Computed values

* SrBe<sub>3</sub>O<sub>4</sub>(10-10) surface (P-62c, #190): the study of adsorption in HSE06+D4 (starting from r²SCAN's structures) F adsorption energy (HSE06+D4) 1.365 eV
* Hf6C (P-31m), (10-10) surface: DFT (r2SCAN) work function 3.26 eV
* Pd<sub>13</sub>Al<sub>2</sub>(001) surface (C2/m, #12): DFT (r2SCAN) work function 5.02 eV
* NbMn (Pm-3m, #221): DFT (r2SCAN) average volume per atom 14.2 Å3/atom